Formula	System	Functional	Remark	Harmonic wavenumber [cm-1]
silicon (001) (clean, 2x1 reconstruction)	band of the wag of SiH2 bonded to C and Ge (mixed with the rock of CH3 bonded to Si; Si-C stretch of CH3 bonded to Si; one mode per cell) at the reacting site after the step SiH3CH3(g) → SiH2CH3* + H* (at the two atoms of one dimer (bare Si and bare Ge)), 2.4 nm² cell	GGA-PBEsol	the product may have lower forms	636
amorphous SiO$_2$ slab bearing 4.1 OH per square nanometer of surface	band of the bend of OH bonded to Si (mixed with the Si-O stretch of OH bonded to Si; motion of the slab's own bonds; the 3rd highest in wavenumber of 3 such; one mode per cell) at the reacting site before the step (O)2Hf(NEtMe)2* + H2O → (O)2Hf(NEtMe)(OH)* + HNEtMe (earlier: Hf(NEtMe)4 binds at O-H and loses NEtMe as HNEtMe, then the grafted group loses NEtMe as HNEtMe to another O-H), 1.5 nm² cell	rev-vdW-DF2	such values missed their lab check in r2SCAN+rVV10; one small patch, and a learned potential made the glass; less sure, as it couples to atoms that were held	840
bare Ir(111) surface	band of the Si-Cl stretch of Cl bonded to Ir and Si (mixed with the bend of IrH bonded to 9 Ir and Si; symmetric Ir-Si stretch of SiH bonded to Cl and two Ir; the lower in wavenumber of 2 such; one mode per cell) at the reacting site before the step SiH2Cl* → SiH2* + Cl* (earlier: SiH2Cl2 dissociates at its bond to Cl), 1.0 nm² cell	GGA-PBEsol	such values missed their lab check in r2SCAN+rVV10; one H had left the Si atom beforehand, which the equation doesn't show	376
bare Mo(110) surface	band of the antisymmetric Mo-C stretch of C bonded to three Mo, O and W (the 2nd highest in wavenumber of 3 such; one mode per cell) at the reacting site after the step W(CO)6 → W(CO)5* + CO*, 1.1 nm² cell	GGA-PBEsol	such values missed their lab check in r2SCAN+rVV10; the product may have lower forms	391